First-principles data

LDA gives InGaSe2 (space group I4/mcm) (+1.6% uniaxial strain along [100]) a volume of 23.7 Å³/atom. PBE gives CaRh2O4 (space group Fd-3m) (+4.5% uniaxial strain along [111], other dimensions held) a mean distance to the nearest neighbour of 2.133 Å, a shortest distance from Rh to its first shell of neighbours of 2.103 Å and a longest distance from Rh to its first shell of neighbours of 2.125 Å. PBEsol gives Nb4CN3 (space group P-3m1) (under uniaxial strain of +1% in the [0001] direction) a density of states within about 0.2 eV of the Fermi level of 0.350 states/eV per atom, an energy relative to the unstrained cell of 1.078 meV/atom and a uniaxial stress, positive in tension of 3.247 GPa. LDA predicts that a 2D sheet of aurous bromide has a hole mass (harmonic mean over directions) of 0.511 m_e. PBEsol predicts that a 2D sheet of zinc tungsten oxide has an electron affinity of 4.14 eV. PBE+D3(BJ) predicts that ordered WSe1.75S0.25 (space group Cm) (-3% (001) biaxial strain) has a hole mass (harmonic mean over directions) of 0.737 m_e, an energy relative to the unstrained cell of 18.33 meV/atom and a mean in-plane stress, positive in tension of -5.375 GPa. rigid-ion Morse (force field) predicts that Si2GeO6 (space group C222) (ε = +2% along [100], all other strain components zero) has an energy relative to the unstrained cell of 3.439 meV/atom and a uniaxial stress, positive in tension of 3.672 GPa. PBE gives a sheet of Ta2Nb2OSe7 a density of states within about 0.2 eV of the Fermi level of 0.449 states/eV per atom.